Simulation summary

When an isolated pair of neutral Sr and Xe atoms (lowest electronic state found, spin-unrestricted) is calculated with scalar-relativistic r2SCAN, the net number of unpaired electrons at 4.4 Å is 0.00. When the iron–lanthanum neutral-atom pair in isolation (lowest electronic state found, spin-unrestricted) is calculated with scalar-relativistic MP2 (remark: less sure, as one determinant describes the pair poorly; unlike r2SCAN's), the net number of unpaired electrons at 1.8 Å is 3 and the net number of unpaired electrons at 2 Å is 3. We ran scalar-relativistic r2SCAN on the chromium–lutetium neutral-atom pair in isolation (lowest electronic state found, spin-unrestricted) and found that its net number of unpaired electrons at 1.3 Å is 1, its net number of unpaired electrons at 1.4 Å is 1, its net number of unpaired electrons at 1.5 Å is 3, its net number of unpaired electrons at 1.6 Å is 3 and its net number of unpaired electrons at 1.8 Å is 3. We ran scalar-relativistic r2SCAN on an isolated pair of neutral Ti and Mn atoms (lowest electronic state found, spin-unrestricted) and found that its net number of unpaired electrons at 0.2 Å is 3, its net number of unpaired electrons at 0.25 Å is 1, its net number of unpaired electrons at 0.3 Å is 1, its net number of unpaired electrons at 0.35 Å is 1, its net number of unpaired electrons at 0.4 Å is 3 and its net number of unpaired electrons at 0.45 Å is 3. We ran scalar-relativistic r2SCAN on the sodium–ruthenium neutral-atom pair in isolation (lowest electronic state found, spin-unrestricted) and found that its net number of unpaired electrons at 0.6 Å is 1, its net number of unpaired electrons at 0.7 Å is 3, its net number of unpaired electrons at 0.9 Å is 1, its net number of unpaired electrons at 1 Å is 1, its net number of unpaired electrons at 1.1 Å is 1 and its net number of unpaired electrons at 1.2 Å is 1. We ran scalar-relativistic r2SCAN on an isolated pair of neutral Co and Rh atoms (lowest electronic state found, spin-unrestricted) and found that its net number of unpaired electrons at 0.3 Å is 2, its net number of unpaired electrons at 0.35 Å is 2, its net number of unpaired electrons at 0.4 Å is 2, its net number of unpaired electrons at 0.45 Å is 2, its net number of unpaired electrons at 0.5 Å is 2 and its net number of unpaired electrons at 0.6 Å is 2. We ran scalar-relativistic CCSD(T) on the helium–argon neutral-atom pair in isolation (lowest electronic state found, spin-unrestricted) (remark: unlike r2SCAN's) and found that its net number of unpaired electrons at 0.125 Å is 2. When the germanium–krypton neutral-atom pair in isolation (lowest electronic state found, spin-unrestricted) is calculated with scalar-relativistic r2SCAN, the net number of unpaired electrons at 2 Å is 2, the net number of unpaired electrons at 2.2 Å is 2, the net number of unpaired electrons at 2.4 Å is 2, the net number of unpaired electrons at 2.6 Å is 2 and the net number of unpaired electrons at 2.8 Å is 2.